r²SCAN run on hexagonal ScTe (scandium monotelluride) (space group P6₃/mmc), neutral scandium self-interstitial, supercell of 32 atoms finished: maximum displacement of a host atom from its unrelaxed position = 0.298 Å
GGA-PBE run on LiSbTi2S6 (space group R3), neutral S interstitial, 30-atom cell finished: maximum displacement of a host atom from its unrelaxed position = 0.634 Å
r²SCAN run on tetragonal SrAg₂Si₂ (space group I4/mmm), neutral silicon self-interstitial, supercell of 25 atoms finished: maximum displacement of a host atom from its unrelaxed position = 2.160 Å
DFT-LDA run on monoclinic LaYTa₂O₈ (space group C2), neutral hydrogen interstitial defect, supercell of 24 atoms finished: maximum displacement of a host atom from its unrelaxed position = 0.261 Å
GGA-PBEsol run on Cd2HgTe3 (space group I-4m2), neutral Cd interstitial, 30-atom cell finished: maximum displacement of a host atom from its unrelaxed position = 2.735 Å
PBE+D3(BJ) run on trigonal W₄Se₇Te (space group P3m1), neutral tellurium self-interstitial, supercell of 36 atoms finished: maximum displacement of a host atom from its unrelaxed position = 1.836 Å
GGA-PBEsol run on rhombohedral In₂Ga₃N₅ (space group R3m), neutral lithium interstitial defect, supercell of 30 atoms finished: maximum displacement of a host atom from its unrelaxed position = 0.125 Å
GGA-PBEsol run on rock-salt HfN (space group Fm-3m), neutral C interstitial, 32-atom cell finished: maximum displacement of a host atom from its unrelaxed position = 1.397 Å
PBE+D3(BJ) run on BiSb3SeTe5 (space group Cm), neutral Li interstitial, 30-atom cell finished: maximum displacement of a host atom from its unrelaxed position = 0.169 Å
r2SCAN+D3(BJ) run on trigonal Hf₄TaS₆Te₄ (space group P3̄m1), neutral tellurium self-interstitial, supercell of 45 atoms finished: maximum displacement of a host atom from its unrelaxed position = 0.627 Å
GGA-PBEsol run on orthorhombic GaAl₂As₃ (space group Imm2), neutral lithium interstitial defect, supercell of 30 atoms finished: maximum displacement of a host atom from its unrelaxed position = 0.059 Å
GGA-PBEsol run on trigonal MoP (molybdenum phosphide) (space group P3m1), neutral oxygen interstitial defect, biaxial ε∥ = +1.2% on (0001), 36 atoms/cell finished: maximum displacement of a host atom from its unrelaxed position = 0.129 Å
GGA-PBEsol run on tetragonal YInN₂ (space group P4/mmm), neutral indium self-interstitial, supercell of 32 atoms finished: maximum displacement of a host atom from its unrelaxed position = 0.753 Å
r²SCAN run on vacancy-ordered double perovskite Rb2WCl6 (space group Fm-3m), neutral Rb interstitial, 36-atom cell finished: maximum displacement of a host atom from its unrelaxed position = 1.959 Å
GGA-PBEsol run on trigonal Ga₆P₅As (space group P3m1), neutral hydrogen interstitial defect, supercell of 48 atoms finished: maximum displacement of a host atom from its unrelaxed position = 0.596 Å
GGA-PBEsol run on rhombohedral CrFeO₃ (space group R3̄), neutral chromium self-interstitial, supercell of 40 atoms finished: maximum displacement of a host atom from its unrelaxed position = 1.927 Å
GGA-PBEsol run on trigonal MgCd₃Zn₄O₈ (space group P3m1), neutral zinc self-interstitial, supercell of 32 atoms finished: maximum displacement of a host atom from its unrelaxed position = 1.569 Å
GGA-PBEsol run on rhombohedral TiRu₃O₈ (space group R3̄), neutral hydrogen interstitial defect, supercell of 24 atoms finished: maximum displacement of a host atom from its unrelaxed position = 0.247 Å
GGA-PBEsol run on tetragonal C (carbon) (space group I4₁/amd), neutral hydrogen interstitial defect, biaxial ε∥ = -1% on (001), 32 atoms/cell finished: maximum displacement of a host atom from its unrelaxed position = 0.358 Å
GGA-PBEsol run on Cd3SSeTe (space group P3m1), neutral Cd interstitial, under -1.5% of biaxial strain in the (0001) plane (on the ordered crystal's own axes), 24-atom cell (remark: doubtful: the result may have an error that comes from the set-up or the analysis) finished: maximum displacement of a host atom from its unrelaxed position = 2.891 Å
r²SCAN run on tetragonal AgO (silver(II) oxide) (space group P4₂/mmc), neutral hydrogen interstitial defect, supercell of 32 atoms finished: maximum displacement of a host atom from its unrelaxed position = 0.077 Å
GGA-PBE run on zinc-blende ZnS (space group F-43m), neutral Cu interstitial, 32-atom cell finished: maximum displacement of a host atom from its unrelaxed position = 0.091 Å
r²SCAN run on trigonal SnGe₂ (space group P3m1), neutral fluorine interstitial defect, supercell of 24 atoms finished: maximum displacement of a host atom from its unrelaxed position = 0.034 Å
GGA-PBEsol run on rhombohedral Al4C3 (space group R-3m), neutral Al interstitial, under +1.5% of biaxial strain in the (0001) plane, 49-atom cell finished: maximum displacement of a host atom from its unrelaxed position = 0.234 Å
GGA-PBEsol run on PbCdSSe (space group R3m), neutral O interstitial, 28-atom cell finished: maximum displacement of a host atom from its unrelaxed position = 0.551 Å
rVV10 run on TaWSe3Te (space group P3m1), neutral H interstitial, 24-atom cell finished: maximum displacement of a host atom from its unrelaxed position = 0.060 Å
r²SCAN run on Ga2AlN3 (space group Cm), neutral Cu interstitial, 36-atom cell finished: maximum displacement of a host atom from its unrelaxed position = 0.164 Å
r²SCAN run on orthorhombic TiNbB₂ (space group Amm2), neutral hydrogen interstitial defect, supercell of 28 atoms finished: maximum displacement of a host atom from its unrelaxed position = 0.047 Å
GGA-PBEsol run on orthorhombic WP₂ (tungsten diphosphide) (space group Cmc2₁), neutral phosphorus vacancy (4-fold site), supercell of 36 atoms finished: maximum displacement of a host atom from its unrelaxed position = 0.291 Å
GGA-PBE run on monoclinic HfTa₂Mo₂C₅ (space group C2/m), neutral carbon self-interstitial, supercell of 30 atoms finished: maximum displacement of a host atom from its unrelaxed position = 0.348 Å
rev-vdW-DF2 run on rhombohedral Zn₃GeO₄ (space group R3m), neutral zinc vacancy (site 3 of 3), supercell of 32 atoms (remark: doubtful: the cells may differ in a second way, such as a distortion that only some of them made, so their differences needn't come from the stated change) finished: maximum displacement of a host atom from its unrelaxed position = 1.741 Å
GGA-PBEsol run on delta3-molybdenum mononitride, neutral oxygen interstitial defect, supercell of 32 atoms finished: maximum displacement of a host atom from its unrelaxed position = 0.328 Å